First-principles data

Crystal, Symmetry, Case, Functional, Remark, Result
CuLaSrTe3(010) slab, P2_1/m, d_slab = 8.7 Å, HSE, -, calculated smallest direct gap 2.072 eV
AsSSn4Te2, P2/m, -, r²SCAN+rVV10, -, density of states within about 0.4 eV of the Fermi level 0.348 states/eV per atom
N4Sc3Zr2(10-11) slab, R-3m, d_slab = 11.0 Å, HSE, -, calculated band gap 0.00 eV
Gd2AgZn, P4/mmm, "(110) surface, 7.6 Å film", HSE, doubtful: it includes the strain energy of another functional's geometry, surface energy 1.03 J/m²
MoS3SeW, Pmn2_1, "sheet, 1L", DFT-LDA, doubtful, electron affinity 4.30 eV
Cu15In4, P4/mmm, "Pb_In defect (site 1 of 2), 25% Pb doping", GGA-PBEsol, -, density of states within about 0.4 eV of the Fermi level 0.319 states/eV per atom
CHf2Si, P6_3/mmc, -, optB88-vdW, -, density of states within about 0.4 eV of the Fermi level 0.342 states/eV per atom
Ag2S2Se2SiZn, P1, -, HSE, -, lattice constant a 5.427 Å; lattice constant b 5.434 Å; lattice constant c 7.218 Å; density 4.879 g/cm³; mean distance to the nearest neighbour 2.309 Å; mean distance from Zn to its 4 nearest neighbours 2.443 Å